Computed values

Zn2Au4LaMg [R-3m] | OFR2 (remark: doubtful: it includes the strain energy of another functional's geometry) | formation energy -0.53 eV per atom
TiZrGe [Ima2] | MACE-MPA-0 (machine-learned potential) | formation energy -0.60 eV per atom
Zn4Cd4Te3S5 [Cm] | r2SCAN-L (remark: doubtful: it includes the strain energy of another functional's geometry) | formation energy -0.68 eV per atom
ScBiSb2Se6 [Cm], sheet, 1 layer | MACE-MPA-0+D3(BJ) (machine-learned potential) | formation energy -0.61 eV per atom
Pt2PdCoSe6 [R-3] | r²SCAN | formation energy -0.34 eV per atom
Zn2Ag2LaSr3 [Cm] | HSE06 | formation energy -0.21 eV per atom
K2AgVCl6 [P-3m1] | PBEsol | formation energy -1.41 eV per atom
normal spinel Ga2MgO4 | r²SCAN | formation energy -2.41 eV per atom
SnAu3Pd4 [I4/mmm] | PET-OMAD-S (machine-learned potential) | formation energy -0.30 eV per atom
LaSO [Cmce] | r²SCAN (remark: doubtful: it includes the strain energy of another functional's geometry) | formation energy -2.95 eV per atom
Pt4NiPd3Ge4 [I-42m] | r²SCAN | formation energy -0.38 eV per atom
Al4Pd5Mg [P4/mmm] | r²SCAN | formation energy -0.88 eV per atom
Mn2FePtPd8 [Cm] | PET-OMat-S (machine-learned potential) | formation energy -0.22 eV per atom
RhSr3C3P2N [Pm] | PBEsol | formation energy -0.32 eV per atom
SnHf2Se6 [C2/m], 2D sheet, 1-layer-thick film | optB86b-vdW (remark: doubtful: it includes the strain energy of another functional's geometry) | formation energy -0.90 eV per atom
PbSnCo [P4/mbm] | SevenNet-l3i5 (machine-learned potential) | formation energy 0.06 eV per atom
Y3Lu3Ru4Ni2 [I4/mmm] | PET-OMat-S (machine-learned potential) | formation energy -0.40 eV per atom
LaIrAl [P-62m] | TM (remark: doubtful: it includes the strain energy of another functional's geometry) | formation energy -0.70 eV per atom
PdSrSb [I4_1md] | r²SCAN | formation energy -1.02 eV per atom
ScY4La4 [I4/mmm] | vdW-DF | formation energy 0.05 eV per atom
La5Y3S8 [R-3m] | PBEsol | formation energy -2.21 eV per atom
HgGeSb2 [I-42d] | LDA (remark: doubtful: it includes the strain energy of another functional's geometry) | formation energy 0.09 eV per atom
Tl2PdCl6 [Fm-3m] | HSE06 | formation energy -0.78 eV per atom
Rb2VCl4Br2 [I4/mmm] | MACE-MPA-0 (machine-learned potential) | formation energy -1.60 eV per atom